First-principles data

Sc4IrPd2Ag (space group R-3m)
functional: DFT (r2SCAN)
C_abs/V of a small sphere in water (400–700 nm): 27 μm²/μm³
C_abs/V of a small sphere in water (700–1350 nm): 6.9 μm²/μm³

SrAu2O2 (strontium gold oxide) (space group #141)
functional: DFT (r2SCAN)
slope of E_g versus pressure: -98.1 meV/GPa
calculated change in band gap per unit volumetric strain: 6.19 eV
calculated rate of change of the minimum vertical gap with the natural logarithm of volume: 6.19 eV
bulk modulus of elasticity: 63.0 GPa

BiCuOS (space group #20)
functional: DFT (r2SCAN)
electron effective mass m*: 0.34 m_0

Zr-Ru-Rh-Zn compound ZrRuRhZn (space group #47)
functional: DFT (r2SCAN)
Zr-4d N(E_F) per eV per Zr atom: 0.44
Ru-4d N(E_F) per eV per Ru atom: 0.76
Rh-4d N(E_F) per eV per Rh atom: 0.31
Zn-3d N(E_F) per eV per Zn atom: 0.018

K2PuSe3 (potassium plutonium selenide) (space group #12)
functional: r2SCAN+rVV10
electron effective mass m_e* along the a direction: 5.2 m_0
electron effective mass along [010]: 14 m_0

Ni2Co3Te3O16 (space group #8)
functional: r2SCAN+U
depth of the opposite-spin VBM below the overall VBM: 0.11 eV
opposite-spin CBM relative to the overall CBM: 0.29 eV

Ag2MnPuO6 (silver manganese plutonium oxide) (space group #2)
functional: r2SCAN+U
saturation magnetisation μ_0M_s: 0.47 T

SrIr2GaSi (space group P4/nmm)
functional: DFT (r2SCAN)
worst-axis resistivity scaling figure of merit ρ_0 × λ: 24.1 ×10⁻¹⁶ Ω m²

K2BaNpF8 (potassium barium neptunium fluoride) (space group #119)
functional: r2SCAN+U
E_hull: 3 meV atom⁻¹
crystallographic density D_x: 4.77 g/cm3

Y4MgV3O12 (space group P-1)
functional: r2SCAN+U
elastic modulus c11: 299 GPa
elastic modulus c12: 142 GPa
elastic modulus c13: 113 GPa
elastic modulus c22: 317 GPa
elastic modulus c23: 135 GPa
elastic modulus c33: 279 GPa

Nb2PdIn (space group Pmma)
functional: DFT (r2SCAN)
reflectance at a wavelength of 450 nm: 56 %
reflectance at a wavelength of 550 nm: 55 %
reflectance at a wavelength of 633 nm: 57 %
reflectance at a wavelength of 650 nm: 57 %

Sc-Ru-Al compound ScRuAl4 (space group #51)
functional: DFT (r2SCAN)
ħω_p: 3.85 eV
v_F,rms: 5.56 ×10⁵ m/s
λ × ρ_0: 19.3 ×10⁻¹⁶ Ω m²
minimum plasma frequency: 3.33 eV
Drude plasma energy (maximum over directions): 4.40 eV
resistivity–mean free path product along the best axis: 15.2 ×10⁻¹⁶ Ω m²

Ca2Cu2ZrS5 (calcium copper zirconium sulfide) (space group #12)
functional: r2SCAN + SOC
VB spin splitting: 0.00 meV
linear-in-k valence-band spin-splitting parameter: 0.00 eV Å
conduction band spin-splitting energy: 0.00 meV
conduction-band spin-splitting coefficient α: 0.00 eV Å

La-Y-Ru compound LaYRu (space group #189)
functional: DFT (r2SCAN)
average interband ε₂ between 800 and 2500 nm: 42

K2TlGaF6 (potassium thallium gallium fluoride) (space group #148)
functional: hybrid DFT (HSE06)
calculated direct band gap: 6.18 eV
calculated SOC-corrected band gap: 5.68 eV
calculated smallest direct gap including spin–orbit coupling (SOC): 5.96 eV

Mg3Ag3Al2 (space group Immm)
functional: DFT (r2SCAN)
real part of the relative permittivity at 633 nm: -26
imaginary part of the dielectric constant at a wavelength of 633 nm: 20